r²SCAN gives a self-trapped hole polaron in I3O9Sm (P21/c) a self-trapping energy of 0.79 eV, a trap level above the valence band edge of 2.33 eV and a structural distortion energy ΔE_dist of 1.54 eV.

r²SCAN predicts that a small electron polaron in Ca2GeN4Si (I-4) has a self-trapping energy of 0.82 eV, a level position below the CBM of 2.64 eV, a structural distortion energy ΔE_dist of 1.82 eV and a hopping energy barrier E_hop of 0.78 eV.

r²SCAN predicts that a self-trapped hole polaron in Ba2N8Si5 (Pmn21) has a self-trapping energy of 0.42 eV, a trap level above the valence band edge of 1.24 eV and a structural distortion energy ΔE_dist of 0.82 eV.

r²SCAN predicts that a small electron polaron in wurtzite SeZn (remark: no self-trapped carrier was found) has a self-trapping energy of 0.00 eV.

r²SCAN predicts that a self-trapped electron in Hf2ON2 (I4/mmm) (remark: no self-trapped carrier was found) has a self-trapping energy of 0.00 eV.

r²SCAN+rVV10 predicts that a self-trapped hole polaron in defect chalcopyrite Ga2Te4Zn (remark: no self-trapped carrier was found) has a self-trapping energy of 0.00 eV.

r²SCAN gives a self-trapped hole in orthorhombic Ag2SO4 (Fddd) a self-trapping energy of 0.59 eV, a trap level above the valence band edge of 1.77 eV, a structural distortion energy ΔE_dist of 1.18 eV and a hopping energy barrier E_hop of 0.25 eV.

r²SCAN predicts that a small electron polaron in Al2Se3 (Cc) (remark: no self-trapped carrier was found) has a self-trapping energy of 0.00 eV.

r²SCAN+rVV10 predicts that a small electron polaron in CsTe3TmZn (Cmcm) (remark: no self-trapped carrier was found) has a self-trapping energy of 0.00 eV.

r²SCAN predicts that a self-trapped hole in NaS2 (I-42d) has a self-trapping energy of 0.40 eV, a trap level above the valence band edge of 1.07 eV, a structural distortion energy ΔE_dist of 0.67 eV and a hopping energy barrier E_hop of 0.16 eV.

r²SCAN gives a self-trapped hole polaron in Sc3Se6Y (P21/m) (remark: no self-trapped carrier was found) a self-trapping energy of 0.00 eV.

r²SCAN+rVV10 gives a self-trapped hole polaron in AgCaSbTe3 (P21/m) (remark: no self-trapped carrier was found) a self-trapping energy of 0.00 eV.